Calculated properties

r²SCAN gives PbNa2I4 in Cmmm ((001) in-plane biaxial strain of +2.4%) a lowest zone-centre optic mode frequency (negative when imaginary) of 33.65 cm^-1, a mean electronic dielectric constant ε∞ of 3.848 and an orientationally averaged refractive index in the long-wavelength limit of 1.962. rVV10 predicts that 2H-niobium diselenide has a lowest zone-centre optic mode frequency (negative when imaginary) of 16.30 cm^-1. HSE06 gives tungsten disilicide in P6422 (lattice fixed to that of MnSi2) a lowest zone-centre optic mode frequency (negative when imaginary) of 180.2 cm^-1. PBEsol gives GaPt2Hf in P63/mmc a lowest zone-centre optic mode frequency (negative when imaginary) of 62.89 cm^-1. PBEsol gives Ga3Al2P5 in R3m a lowest zone-centre optic mode frequency (negative when imaginary) of 55.82 cm^-1, a lattice thermal conductivity at room temperature, averaged over x, y and z of 43.76 W/m-K, a lattice thermal conductivity perpendicular to the c axis at room temperature of 50.55 W/m-K and a Tr(κL)/3 at room temperature with zero isotopic mass variance of 44.98 W/m-K. r²SCAN predicts that NaKCs2OI2 in Immm ((001) in-plane biaxial strain of -2.4%) has a lowest zone-centre optic mode frequency (negative when imaginary) of 24.68 cm^-1, a mean electronic dielectric constant ε∞ of 3.043 and an orientationally averaged refractive index in the long-wavelength limit of 1.744. SevenNet-l3i5 (machine-learned potential) predicts that TaInF6 in R-3m has a lowest zone-centre optic mode frequency (negative when imaginary) of -51.10 cm^-1. MACE-MPA-0 (machine-learned potential) predicts that Sn2TiSc3N2 in P3m1 has a lowest zone-centre optic mode frequency (negative when imaginary) of 60.76 cm^-1. PBEsol gives CaNaBN2 in I-4m2 a lowest zone-centre optic mode frequency (negative when imaginary) of 132.5 cm^-1, a mean electronic dielectric constant ε∞ of 3.082, an orientationally averaged refractive index in the long-wavelength limit of 1.755 and a signed birefringence (nε − nω) of 0.174. PBEsol gives AlIn3P3As in Cm a lowest zone-centre optic mode frequency (negative when imaginary) of 66.39 cm^-1. r²SCAN gives Pb3Sn3S2Se4 in C2 (+1% equibiaxial strain in (010), other strain components zero) a lowest zone-centre optic mode frequency (negative when imaginary) of -51.99 cm^-1. r²SCAN gives Zn2FeY3 in P4/mmm a lowest zone-centre optic mode frequency (negative when imaginary) of 46.04 cm^-1.